Simulation summary

PET-OMat-S (machine-learned potential) gives Pt3Rh3Mg4In2 (Pmma) (superlattice period 2 + 2) a Hill shear modulus of 53.09 GPa, a VRH Young's modulus of 139.5 GPa, a polycrystalline Poisson's ratio ν (Hill average) of 0.314, a polycrystalline longitudinal sound velocity of 4.335 km s⁻¹, a speed of sound (shear waves, polycrystal) of 2.256 km s⁻¹ and a θD^el of 297.1 K. PET-OMAD-S (machine-learned potential) predicts that TiVB2 (Amm2) (1 + 1 superlattice) has a Hill shear modulus of 186.4 GPa, a VRH Young's modulus of 435.3 GPa, an ω_max(Γ) of the simulation cell of 762.0 cm⁻¹, a polycrystalline Poisson's ratio ν (Hill average) of 0.168, a polycrystalline longitudinal sound velocity of 9.455 km s⁻¹ and a speed of sound (shear waves, polycrystal) of 5.974 km s⁻¹. PET-OMAD-S (machine-learned potential) gives WBC (P2/c) (superlattice period 2 + 2) a Hill shear modulus of 239.9 GPa, a VRH Young's modulus of 588.2 GPa, a polycrystalline Poisson's ratio ν (Hill average) of 0.226, a polycrystalline longitudinal sound velocity of 7.249 km s⁻¹, a speed of sound (shear waves, polycrystal) of 4.313 km s⁻¹ and a θD^el of 686.8 K. EAM (force field) predicts that FeCo2Pt2Pd3 (I4mm) (1 + 1 superlattice) has a Hill shear modulus of 64.37 GPa, a VRH Young's modulus of 175.9 GPa, an ω_max(Γ) of the simulation cell of 251.5 cm⁻¹, a polycrystalline Poisson's ratio ν (Hill average) of 0.367, a polycrystalline longitudinal sound velocity of 4.745 km s⁻¹ and a speed of sound (shear waves, polycrystal) of 2.177 km s⁻¹. DFT-r2SCAN predicts that zinc-blende cadmium(II) selenide (F-43m) has a Hill shear modulus of 15.34 GPa, a VRH Young's modulus of 41.94 GPa, a stiffness matrix element C11 of 63.76 GPa, a stiffness matrix element C12 of 46.68 GPa, a stiffness matrix element C44 of 22.71 GPa and a polycrystalline Poisson's ratio ν (Hill average) of 0.367. As measured, CdSe (F-43m) has a Young's modulus of 53 GPa (film, on GaSb (211)B substrate, nanoindentation). As measured, CdSe (P63mc) has a shear modulus of 15.3 GPa and a Poisson's ratio of 0.37. MACE-MPA-0 (machine-learned potential) gives LaSc3As2P2 (Cmm2) (superlattice period 2 + 2) a Hill shear modulus of 52.40 GPa, a VRH Young's modulus of 129.8 GPa, a polycrystalline Poisson's ratio ν (Hill average) of 0.238, a polycrystalline longitudinal sound velocity of 5.754 km s⁻¹, a speed of sound (shear waves, polycrystal) of 3.373 km s⁻¹ and a θD^el of 398.0 K. PET-OMat-S (machine-learned potential) gives AgNi (Cmmm) a Hill shear modulus of 42.07 GPa, a VRH Young's modulus of 113.4 GPa, an ω_max(Γ) of the simulation cell of 277.4 cm⁻¹, a polycrystalline Poisson's ratio ν (Hill average) of 0.348, a polycrystalline longitudinal sound velocity of 4.304 km s⁻¹ and a speed of sound (shear waves, polycrystal) of 2.079 km s⁻¹. MACE-MPA-0 (machine-learned potential) predicts that Ti6InSn (Pmm2) (1 + 1 superlattice) has a Hill shear modulus of 33.28 GPa, a VRH Young's modulus of 91.39 GPa, an ω_max(Γ) of the simulation cell of 199.5 cm⁻¹, a polycrystalline Poisson's ratio ν (Hill average) of 0.373, a polycrystalline longitudinal sound velocity of 5.235 km s⁻¹ and a speed of sound (shear waves, polycrystal) of 2.357 km s⁻¹. PET-MAD-S 1.6 (machine-learned potential) predicts that NbAgIrCu (Pmmm) has a Hill shear modulus of 32.54 GPa, a VRH Young's modulus of 91.53 GPa, an ω_max(Γ) of the simulation cell of 201.6 cm⁻¹, a polycrystalline Poisson's ratio ν (Hill average) of 0.406, a polycrystalline longitudinal sound velocity of 4.100 km s⁻¹ and a speed of sound (shear waves, polycrystal) of 1.628 km s⁻¹. PET-MAD-S 1.6 (machine-learned potential) gives HfNbSi2C4 (Pm) (superlattice period 1 + 1) a Hill shear modulus of 80.14 GPa, a VRH Young's modulus of 208.1 GPa, an ω_max(Γ) of the simulation cell of 900.7 cm⁻¹, a polycrystalline Poisson's ratio ν (Hill average) of 0.298, a polycrystalline longitudinal sound velocity of 6.635 km s⁻¹ and a speed of sound (shear waves, polycrystal) of 3.559 km s⁻¹. PET-OMAD-S (machine-learned potential) gives TaRuGe (Pnma) a Hill shear modulus of 85.52 GPa, a VRH Young's modulus of 227.5 GPa, an ω_max(Γ) of the simulation cell of 301.2 cm⁻¹, a polycrystalline Poisson's ratio ν (Hill average) of 0.330, a polycrystalline longitudinal sound velocity of 5.090 km s⁻¹ and a speed of sound (shear waves, polycrystal) of 2.563 km s⁻¹. PET-OMat-S (machine-learned potential) predicts that Ti3NbCu2 (P4/mmm) has a Hill shear modulus of 22.91 GPa, a VRH Young's modulus of 64.67 GPa, a stiffness matrix element C11 of 137.9 GPa, a stiffness matrix element C12 of 133.3 GPa, a stiffness matrix element C13 of 102.6 GPa and a stiffness matrix element C33 of 147.2 GPa. PET-MAD-S 1.6 (machine-learned potential) gives Au4In4BiSb (P-3m1) (superlattice period 1 + 1) a Hill shear modulus of 10.35 GPa, a VRH Young's modulus of 29.52 GPa, a stiffness matrix element C11 of 80.73 GPa, a stiffness matrix element C12 of 61.98 GPa, a stiffness matrix element C13 of 59.29 GPa and a stiffness matrix element C33 of 78.39 GPa. SevenNet-0 (machine-learned potential) predicts that Cu5Au5Sn2 (P2) (1 + 1 superlattice) has a Hill shear modulus of 10.32 GPa, a VRH Young's modulus of 30.08 GPa, a polycrystalline Poisson's ratio ν (Hill average) of 0.457, a polycrystalline longitudinal sound velocity of 3.182 km s⁻¹, a speed of sound (shear waves, polycrystal) of 0.892 km s⁻¹ and a θD^el of 119.1 K. MACE-MPA-0 (machine-learned potential) gives RhAl2Cu2 (P4/m) (superlattice period 1 + 1) (remark: doubtful: it relaxed to a cell whose proportions differ from the given one's by over 8%) a Hill shear modulus of 51.28 GPa, a VRH Young's modulus of 138.4 GPa, a polycrystalline Poisson's ratio ν (Hill average) of 0.349, a polycrystalline longitudinal sound velocity of 5.537 km s⁻¹, a speed of sound (shear waves, polycrystal) of 2.666 km s⁻¹ and a θD^el of 378.8 K. SevenNet-0 (machine-learned potential) gives ZrTi2NiSi4 (Pm) a Hill shear modulus of 44.31 GPa, a VRH Young's modulus of 118.8 GPa, a polycrystalline Poisson's ratio ν (Hill average) of 0.341, a polycrystalline longitudinal sound velocity of 6.238 km s⁻¹, a speed of sound (shear waves, polycrystal) of 3.065 km s⁻¹ and a θD^el of 408.8 K.